{"formula": "monoclinic HfO2(001) between TaN(001) electrodes", "case": "Hf atom (bonded to 4 O at 2.04 to 2.27 Å and 1 N at 2.27 Å; 2.4 Å into the monoclinic HfO2(001) from the electrode's outer plane) in a stack", "xc": "r2SCAN", "remark": "one small model of the interface; the stack has a lower, rebuilt form", "Bader charge of Hf (ground state) [e]": 2.46, "gain of electrons on the atom with a core hole (in the bands within about 1 eV of the Fermi level)": 0.51}
{"formula": "Al8Mo3", "sg": "C2/m", "case": "migration of a lattice Mo atom into a neighboring V_Mo site, Mo(2a) → Mo(4i) jump, distance 3.68 Å, fractional displacement (0.09, 0, -0.34), cell angle β = 101°", "xc": "PBEsol + a wind-force scattering model", "remark": "the same calculation in r2SCAN missed its lab check; the scattering model may not suit this case; may be far off, as the crystal has few carriers; another atom leaves its site on the way; the calculated sign isn't robust; its sign is often wrong in transition metals", "electron-wind coefficient K, the wind's effective charge times the resistivity (negative if pushed along the electron flow) (current along the jump) [μΩ cm]": 635}